Calculated properties

4H-SiC [P63mc], Cl on C's site next to Ti on Si's site, 4H polytype, charge +1, spin 1, on the quasi-cubic site of C and the quasi-cubic site of Si, about Cs symmetry, nucleus: Si with 4 C at 1.88 to 1.90 Å, 5.68 Å from the atom with the most spin / DFT-HSE06 (remark: the ground state is unsure; the isotropic part lacks core polarization) / ²⁹Si isotropic hyperfine coupling constant -41.8 MHz / anisotropic ²⁹Si hyperfine constant b (A∥ = a + 2b) -1.07 MHz
Si(110) whose top-layer Si atoms each carry one H, etch step (*Si)(*SiH)2SiBr + Br(g) → (*SiH)2SiBr2 + *Si• (Br• breaking the Si-Si back bond), 1.25 nm² slab cell / RPBE//r2SCAN+rVV10 (remark: r2SCAN+rVV10 missed its lab check on barriers; a barrierless path may exist; a lower path may exist; semilocal DFT tends to lower or remove radicals' barriers; the etchant has already bound at the start; the saddle covers only part of the step; the saddle may be that of another motion) / backward reaction barrier 0.73 eV
Mg in fcc Al at the Σ = 11 symmetric tilt boundary, GB plane (332), rotation axis [11̄0], replacing Al at the most compressed boundary site, coverage of one solute atom per 1.12 nm² / DFT-r2SCAN (remark: this method missed its lab check) / E_seg vs. substitutional solute in bulk Al (E_seg < 0: segregation favored) 0.01 eV
Sb on Se's site in free-standing monolayer 1T-SnSe2 / r2SCAN+rVV10 (remark: a shallow level, mostly set by the cell's size; depends on the cell's size; such values missed their lab check) / (+/0) CTL above the VBM 0.77 eV / (+/0) CTL below the CBM 0.33 eV / (+1/0) charge transition level relative to the vacuum level -5.56 eV
clean (100)-oriented TiN surface, surface N atom (bonded to 5 Ti, and to Mg of the adsorbate; 0.1 Å above the adsorbate-free surface's top heavy atom) beside intact adsorbed MgCp2, θ = 0.86 nm⁻² / RPBE ΔSCF on r2SCAN+rVV10 geometries (remark: its lab check passed, but had no case like this; partly dissociated, with a bond stretched by over 18%) / N 1s binding energy (referenced to the Fermi level, calibrated to one measured line) 397.12 eV / N 1s chemical shift referenced to the substrate's own N 1s line -0.10 eV
bare bixbyite In2O3(111), recoil ejection of In from the surface, indium at a depth of 0.87 Å from the slab's highest atom, attached through 5 In–O bonds, recoiling perpendicularly outward, 0 K, 1.78 nm² cell / DFT-r2SCAN / mean length of its In–O bonds with the surface prior to the kick 2.17 angstrom / Bader charge on the kicked In atom before the kick 1.88 e / pre-recoil average Bader net charge of the oxygen atoms bonded to it -1.25 e
OH/H-terminated Ge(100)-(2×1), one OH and one H per dimer with the OH all on one side of the row, with 3.1 OH per nm² replaced by Cl, removal of one surface atom as GeCl(g), 1.28 nm² slab cell / rev-vdW-DF2//r2SCAN+rVV10 (remark: not checked against measurements; an upper bound) / energy of removal at the most favourable site found, using surface ligands where any are needed 4.34 eV
tetragonal iridium oxide [P4₂/mnm], interstitial carbon, metastable kick-out configuration, C on an O site with that O pushed out, coordinated by 1 O, O relaxed off-lattice, 0.46 Å from nearest ideal O site / PBEsol on rescaled r2SCAN geometries (remark: not checked against measurements) / site energy relative to the r2SCAN minimum, C surrounded by 1 O with displaced host O, ZPE-uncorrected 0.33 eV
gas-phase dissociative ionization e⁻ + Rh(acac) → Rh⁺ + acac + 2 e⁻, acac: acetylacetonato / CCSD(T)//ωB97X-D3(BJ) (remark: not checked against measurements; a large triples correction; a ground state's spin is unsure; an atom's spin-orbit lowering may be too small) / thermochemical onset at 0 K 10.78 eV
amorphous indium-gallium oxide (1:2 In:Ga), nearest metal to an H on metal at an O vacancy holding one H (charge +1) / r2SCAN ΔSCF (remark: not checked against measurements; a learned potential made the glass; without the cell's charged background, about 0.2 eV higher per unit of positive charge; some sites aren't minima in HSE06; some sites include a lasting rearrangement of the glass) / Ga 2p BE shift vs. the defect-free film's Ga mean (average of 21 Ga sites) 0.12 eV / Ga 2p binding energy minus its mean value in the defect-free film (minimum over 21 Ga sites) -0.46 eV / Ga 2p BE shift vs. the defect-free film's Ga mean (highest of 21 sites occupied by Ga) 0.45 eV / ΔBE(Ga 2p) vs. the defect-free film's Ga mean, avg. of the 13 sites bonded to 3 O + 1 H 0.11 eV / ΔBE(Ga 2p) vs. the defect-free film's Ga mean, avg. of the 8 sites bonded to 4 O + 1 H 0.14 eV
C-type scandia, interstitial silver / DFT-HSE06 (remark: a further charge may be stable; a lower state may be missing; this method missed its lab check) / most positive stable charge state 3 e
GaAs [F-43m], Cu on Ga's site at the perfect screw dislocation, Burgers vector 1/2⟨110⟩, line along ⟨110⟩, core structure: glide set, reconstructed with a double period, one defect per 16.0 Å of line / HSE06 on r2SCAN geometries (remark: the same calculation in r2SCAN missed its lab check in Si) / binding energy to the dislocation (positive = attractive) at a Fermi level 0.17 eV above the VBM 1.48 eV / binding energy to the dislocation (positive = attractive) at a Fermi level 1.16 eV above the VBM 0.46 eV